β-phase ZrF<sub>4</sub>(-111), reaction Zr(OCH3)2* + 2 F* → Zr vacancy + ZrF2(OCH3)2(g) at a top Zr atom (originally bonded to 6 F), A = 1.80 nm² per surface cell / HSE06-D3(BJ)//r²SCAN+rVV10 (remark: not checked against measurements) / E<sub>des</sub> of the etch product: 2.80 eV